When gaseous MoOF (name: fluorooxomolybdenum) is calculated with ωB97X-D3(BJ), the Mo–O interatomic distance is 1.663 Å, the Mo–F interatomic distance is 1.887 Å and the F–Mo–O angle is 140 °.

We ran r2SCAN on the v_N defect in c-BN (global-minimum configuration found for each charge state) (remark: not checked against measurements) and found that its relaxation volume in charge state 0 is -1.1 Å³, its biaxial strain coefficient of the defect formation energy ((001) plane, tensile positive), lowest value over all orientations, charge state 0 is -30 meV/%, its maximum dE_f/dε over defect orientations for biaxial tensile strain in the (001) plane, charge state 0 is 193 meV/%, its strain derivative of the defect formation energy for uniaxial stress along [110] (tensile strain positive), charge state 0, minimum over defect orientations is -15 meV/% and its strain derivative of the defect formation energy for uniaxial stress along [110] (tensile strain positive), charge state 0, maximum over defect orientations is 97 meV/%.

When the gas-phase reaction GeMe3(O2CH) → GeMe3 + O2CH is calculated with a collision-limit estimate on ωB97M-V//PBE0-D3(BJ) (remark: not checked against measurements), the log10 of the upper-bound first-order rate constant (s⁻¹) in the high-pressure limit at 200 °C is -30.1, the log10 of the upper-bound first-order rate constant (s⁻¹) in the high-pressure limit at 300 °C is -21.6 and the log10 of the upper-bound first-order rate constant (s⁻¹) in the high-pressure limit at 400 °C is -15.5.

When gas-phase CH2⁺ production via e⁻ + CH2OH → CH2⁺ + OH + 2e⁻ (parent molecule: hydroxymethyl radical) is calculated with r²SCAN-D4//ωB97X-D3(BJ) (remark: not checked against measurements), the minimum energy thermochemically required for the reaction at 0 K is 14.99 eV.

When C on Si's site next to N on Si's site in diamond cubic Si [Fd-3m] (charge -1, C3v symmetry, local vibrational mode: the highest of 2, 2-fold degenerate) is calculated with PBEsol at r²SCAN's lattice, the harmonic mode frequency ω (64-site supercell, Brillouin zone sampled at one point) is 785 1/cm.

We ran LAK on r²SCAN geometries on a Ga atom (bonded to 4 O; 2.40 Å from the defect) at an O vacancy (charge +2; the missing O was bonded to 2 In and 2 Ga; nearest metals In at 2.1 Å, Ga at 2.4 Å, Ga at 2.5 Å, In at 2.5 Å and Ga at 3.6 Å) in amorphous In-Ga-O with In:Ga = 1:2 (remark: such values missed their lab check; a learned potential made the glass) and found that its C_Q (e²qQ/h) of ⁷¹Ga is 32.6 MHz.

When gaseous ZnFBr (name: bromofluorozinc) is calculated with PBE0-D3(BJ)//ωB97X-D3(BJ) (remark: not checked against measurements), the adiabatic ionization potential is 11.13 eV, the E(neutral) − E(anion) with both at the neutral equilibrium geometry is 0.43 eV, the adiabatic electron affinity is 1.12 eV and the vertical detachment energy of the anion is 2.32 eV.

When the Hf_i defect in m-HfO2 (charge -1, spin 1/2, about C1 symmetry, nucleus: Hf with 7 O at 2.08 to 2.32 Å and 1 Hf at 2.61 Å, 2.61 Å from the atom with the most spin) is calculated with HSE06 (remark: hardly checked against measurements for such a metal; the orbital term is left out, and may be large; the isotropic part lacks core polarization), the ¹⁷⁷Hf Fermi contact hyperfine interaction is -15.0 MHz and the dipolar ¹⁷⁷Hf hyperfine coupling constant T (A∥ = a_iso + 2T) is 4.64 MHz.